Calculated properties

formula	case	functional	remark	mean ICOHP of the intact back bonds to Zr before the modification (surface O bonded to 1 H of the added atoms) [eV]	mean ICOHP of the intact back bonds to Zr after the modification (surface O bonded to 1 H of the added atoms) [eV]
a rearranged form of bare monoclinic ZrO2(001), after adsorbing 2.8 HCl per nm²	1.07 nm² cell	r2SCAN+rVV10	a rebuilt layer, which a real surface needn't reach; from a provisional projection	-6.40	-4.04